{"formula": "Ni substituted for Cu at the (211) twin boundary of θ-phase CuAl₂", "case": "1 solute atom per 0.74 nm²", "xc": "r²SCAN", "remark": "not checked against measurements", "segregation energy from a substitutional site in bulk CuAl2 (negative if bound) (most stable site) [eV]": -0.18}
{"formula": "wurtzite Al0.75Sc0.25N with O on 6.25% of the anion sites and compensating vacancies on 2.08% of the cation sites", "case": "(0001) film at +3% biaxial strain, one quasi-random Al35Sc12N45O3 cell, lowest unconstrained path found for polarization reversal in 48 formula units", "xc": "HSE06 on r2SCAN+rVV10 geometries", "remark": "not checked against measurements", "switching barrier [meV per formula unit]": 51.4}
{"formula": "zinc-blende SiGe", "sg": "F-43m", "case": "vacancy of Ge next to interstitial O, an ordered alloy, net spin 1 μB at charge -1 and 0 μB at charge -2", "xc": "DD-r2SCAN", "remark": "the same atoms are lower as another defect; such barriers missed their lab check, and real ones can be far lower", "classical capture barrier from the configuration-coordinate curves (electron capture at charge -1) [eV]": 0.03, "Marcus capture barrier (electron capture at charge -1) [eV]": 0.03, "Marcus capture barrier (hole capture at charge -2) [eV]": 0.80}
{"formula": "4H-SiC(0001) surface with each topmost Si atom terminated by one H atom", "case": "etch step (*C)3Si• + Cl2(g) → (*C)3SiCl + Cl(g) (the dangling bond taking Cl from Cl2), cell area 0.98 nm²", "xc": "HSE06-D3(BJ)//r2SCAN+rVV10 with a CCSD(T) cluster correction", "remark": "not checked against measurements; on the hexagonally stacked one of this polytype's two terraces; without the halogen atom's spin-orbit coupling", "reaction energy (from the separated reactants to the separated products) [eV]": -2.56}
{"formula": "an intermediate of the gas-phase ligand exchange TaI5 + TiCl4 → TaClI4 + TiCl3I", "case": "singlet, with both the old and the new bonds", "xc": "r2SCAN-D4//ωB97X-D3(BJ)", "remark": "not checked against measurements", "enthalpy at 298 K relative to the separated reactants [kJ/mol]": -8.8}
{"formula": "the aqueous cleavage of the Si-C bond of Si(OH)3-CH3 (a cluster model of a low-k organosilicate) by HF", "case": "4 further explicit waters, etchant at 1 mol/L, associative path", "xc": "LC-ωPBE-D3(BJ)/SMD//B3LYP-D4", "remark": "this method missed its lab check", "Gibbs energy barrier at 25 °C (largest rise from the reactants or any minimum reached first) [kJ/mol]": 171.8, "log10 of the Eyring rate per bond in s⁻¹ (25 °C, 1 mol/L of etchant)": -17.3}
{"formula": "AlN(101̄0) (clean surface)", "case": "C atom (in C10H24N3W; bonded to N and 3 C; one of 2 alike) of reacted W(NtBu)2(NMe2)2 (split into C10H24N3W (on Al and N) and C2H6N (on Al)), surface coverage 0.59 nm⁻²", "xc": "HSE06 ΔSCF on r2SCAN+rVV10 geometries", "remark": "not checked against measurements; other products may be lower", "core-level C 1s binding-energy shift (relative to C bonded to N and 3 C in gaseous W(NtBu)2(NMe2)2) [eV]": 0.22}
{"formula": "N_O + H near the interface of amorphous Al₂O₃ on amorphous InGa₃Zn₂O₈", "case": "2.5 angstroms inside the InGa₃Zn₂O₈ (amorphous) from interface 1", "xc": "HISS", "remark": "one site in one model; a metastable level in HSE06; the passivant doesn't stay bonded at the defect; includes a wider rearrangement of the stack; an unsure charge correction; the same calculation in HSE06 missed its lab check", "transition level above valence band of amorphous InGa3Zn2O8 (+6/+5) [eV]": 2.77, "transition level above valence band of amorphous InGa3Zn2O8 (+5/+4) [eV]": 2.53}